Calculated properties

scission of CH₃CCH* into CH₂CCH* and H* on the (011) face of IrSi terminated by Si (axes b < a < c) was studied in r2SCAN+rVV10//rev-vdW-DF2 (remark: not checked against measurements), where its reaction energy at infinite separation of the adsorbed species equals 0.23 eV.

the reaction CCHCHC(C)CCHO* → CCHCHC(C)C* + HCO* on Ru(0001) was studied in RPBE//rev-vdW-DF2 (remark: not checked against measurements), where its reaction energy at infinite separation of the adsorbed species equals 0.22 eV.

the dissociation of adsorbed AlH₂(N(CH₃)₂) into adsorbed AlH₂ and adsorbed N(CH₃)₂ on Al-terminated RuAl(100) was studied in rev-vdW-DF2 (remark: this method puts whole depositions too far uphill), where its reaction energy at infinite separation of the adsorbed species equals 0.70 eV.

the dissociation of adsorbed CH₂NH₂ into adsorbed CHNH₂ and H on Mo(321) was studied in optB88-vdW//rev-vdW-DF2 (remark: not checked against measurements), where its reaction energy at infinite separation of the adsorbed species equals -0.13 eV.

Within optB88-vdW//rev-vdW-DF2, the reaction AlF* → Al* + F* on Al/Co-terminated CoAl(110) (remark: this method puts whole depositions too far uphill) is found to have a reaction energy at infinite separation of the adsorbed species of 1.34 eV.

Within r2SCAN+rVV10, the reaction Ti-O + H2O → Ti-OH + H-O of one molecule with one Ti-O bond in a-TiSi₂O₆ (one bond selected for low E_TS, r = 1.75 Å, CN(attacked Ti) = 4 O, CN(leaving O) = 2 Ti, θ(Ti–O–Ti) = 99°) (remark: this method missed its lab check on reaction energies; a learned potential made the glass; other bonds change too; the search is unsure in glasses with a metal; the attacked bond doesn't fully break; counted from a lower form of the glass) is found to have an energy of the product minus that of the free molecule plus the empty glass of -1.27 eV.

The reaction O-H* + Ti(NMe2)4 → O-Ti(NMe2)3* + HNMe2 (Ti(NMe2)4 = tetrakis(dimethylamido)titanium) on methylated amorphous SiO2 (a model of SiOCH), with 2.8 Si-CH3 and 1.4 OH per nm² (1.45 nm² cell) was studied in r2SCAN+rVV10 (remark: not checked against measurements; one patch of a glass that a learned potential made; the slab may have a lower form), where its energy change of reaction from isolated reactants to adsorbed products equals -1.83 eV, its reaction energy from the separated reactants to the separated products equals -1.40 eV and its product desorption energy equals 0.43 eV.

the dissociation of adsorbed WO(OH)Cl₂ into adsorbed WO₂Cl₂ and H on W(110) was studied in r2SCAN+rVV10//rev-vdW-DF2 (remark: this method puts whole depositions too far uphill; a pose with a barely broken bond is lower), where its reaction energy at infinite separation of the adsorbed species equals -0.84 eV.

The reaction BuSH → SBu* + H* (by S-H scission; BuSH = butanethiol) on clean CoSi₂(111) terminated by a Si-Co-Si trilayer (in-plane cell area 1.10 nm²) was studied in RPBE//r2SCAN+rVV10 (remark: not checked against measurements), where its energy change of reaction from isolated reactants to adsorbed products equals -1.08 eV.

the reaction SiHF2* → SiF2* + H* on Ni/Si-terminated NiSi(010) (axes b < a < c) was studied in RPBE//rev-vdW-DF2 (remark: not checked against measurements), where its reaction energy at infinite separation of the adsorbed species equals -0.41 eV.

The reaction Si-C + HBr → Si-Br + H-C of one molecule with one Si-C bond in a-SiCN:H (39 at.% H, Si₃₆N₂₂C₂₈H₅₄) (for one representative 1.89 Å Si–C bond, attacked Si coordinated by 3 N and 1 C, leaving C by 2 H and 2 Si, at 107°, 110° and 115° to the breaking bond) was studied in rev-vdW-DF2 on r2SCAN+rVV10 geometries (remark: the same calculation in r2SCAN+rVV10 missed its lab check on reaction energies; the glass is a bond-switching model; the molecule splits at another bond first), where its energy of the product minus that of the free molecule plus the empty glass equals 0.70 eV.

Within optB88-vdW//rev-vdW-DF2, the surface step cyclo[C(CH₂CH₃)(SiCl₃)CHCHCHCH]* → cyclo[C(CH₂CH₃)(SiCl₂)CHCHCHCH]* + Cl* on the Ni-terminated δ-Ni₂Si(100) surface, axes b < a < c (remark: not checked against measurements) is found to have a reaction energy at infinite separation of the adsorbed species of -1.19 eV.

The reaction Me* → CH2* + H* (ligand's decomposition on a metal; following CH4 → Me* + H) on Ir(111) clean surface (in-plane supercell area 1.02 nm²) was studied in rev-vdW-DF2//r2SCAN+rVV10 (remark: not checked against measurements), where its reaction energy equals 0.05 eV.

Within rev-vdW-DF2 on r2SCAN+rVV10 geometries, the reaction Si-O + HF → Si-F + H-O of one molecule with one Si-O bond in a-Hf₂Si₂O₅N₂ (one site picked for a low-lying TS, d(Si–O) = 1.62 Å, ∠Si–O–Si = 132°, attacked Si bound to 3 O + 1 N, leaving O to 2 Si) (remark: the same calculation in r2SCAN+rVV10 missed its lab check on reaction energies; a learned potential made the glass; other bonds change too; the search is unsure in glasses with a metal; the molecule splits at another bond first; the attacked bond doesn't fully break) is found to have an energy of the product minus that of the free molecule plus the empty glass of -0.65 eV.

cleavage of oxygen from surface-bound CH₃CCHC(CH₃)O, with CH₃CCHCCH₃ and O both staying adsorbed, on θ-CuAl₂(001) terminated by aluminum was studied in RPBE//rev-vdW-DF2 (remark: not checked against measurements), where its reaction energy at infinite separation of the adsorbed species equals -1.22 eV.

The reaction O-H* + HfCp(NMe2)3 → O-Hf(NMe2)3* + CpH (HfCp(NMe2)3 = (cyclopentadienyl)tris(dimethylamido)hafnium) on OH/NH-covered β-Si₃N₄(0001), with 6.0 OH nm⁻² and 6.0 NH nm⁻² (in-plane cell area 1.50 nm²) was studied in r2SCAN+rVV10 (remark: not checked against measurements; the slab has a lower form), where its reaction energy from the separated reactants to the separated products equals -0.67 eV.